DFT results

Crystal, Space group, Theory, Lowest q = 0 optical phonon frequency ν_opt (minus sign if imaginary) [cm-1]
tetragonal InTe, I4/mcm, vdW-DF-C09, 12.44